DFT results

Within r2SCAN meta-GGA, Zr$_2$Mg (R$\bar{3}$m) is found to have a shear modulus G of 45 GPa and a modulus of elasticity in tension of 112 GPa.
ZnTi$_6$Mg$_2$ (I4/mmm) was studied in DFT-LDA, where its shear modulus G equals 37 GPa and its modulus of elasticity in tension equals 98 GPa.
ZnCdO$_2$ (Pmc2$_1$) was studied in r2SCAN meta-GGA, where its shear modulus G equals 26 GPa and its modulus of elasticity in tension equals 71 GPa.
Rb3As9P2 (Pbcn) was studied in r2SCAN+rVV10, where its shear modulus G equals 4 GPa and its modulus of elasticity in tension equals 11 GPa.
Within r2SCAN+rVV10, In$_2$CuAsTe$_2$ (I$\bar{4}$m2) is found to have a shear modulus G of 24 GPa and a modulus of elasticity in tension of 62 GPa.
Cd$_2$TeI$_2$ (R$\bar{3}$m) was studied in r2SCAN+D4, where its shear modulus G equals 12 GPa and its modulus of elasticity in tension equals 30 GPa.
Y3O2NS (P63mc) was studied in r2SCAN meta-GGA, where its shear modulus G equals 57 GPa and its modulus of elasticity in tension equals 147 GPa.
wurtzite InN (P63mc) was studied in r2SCAN+rVV10, where its shear modulus G equals 56 GPa and its modulus of elasticity in tension equals 148 GPa.
Within r2SCAN+rVV10, TiNb3Te3I5 (R3m) is found to have a shear modulus G of 27 GPa and a modulus of elasticity in tension of 67 GPa.
PtNi$_2$GeO$_6$ (R3) was studied in r2SCAN+U, where its shear modulus G equals 104 GPa and its modulus of elasticity in tension equals 271 GPa.
Within r2SCAN meta-GGA, Al$_2$Zn$_2$SbAsTe$_2$ (P2$_1$) is found to have a shear modulus G of 31 GPa and a modulus of elasticity in tension of 78 GPa.
Ta$_2$Sc$_2$SrBa$_3$O$_{12}$ (Pn$\bar{3}$m) was studied in r2SCAN meta-GGA, where its shear modulus G equals 101 GPa and its modulus of elasticity in tension equals 252 GPa.
Within r2SCAN meta-GGA, VCu$_2$LiSe$_4$ (P$\bar{4}$2m) is found to have a shear modulus G of 10.9 GPa and a modulus of elasticity in tension of 29.2 GPa.
PbTeO4 (P21/c) was studied in r2SCAN meta-GGA, where its shear modulus G equals 31 GPa and its modulus of elasticity in tension equals 81 GPa.
ZnSbAs (P41212) was studied in r2SCAN meta-GGA, where its shear modulus G equals 29 GPa and its modulus of elasticity in tension equals 74 GPa.
Within r2SCAN+rVV10, Ga$_2$NiCo (Fm$\bar{3}$m) is found to have a shear modulus G of 81 GPa and a modulus of elasticity in tension of 210 GPa.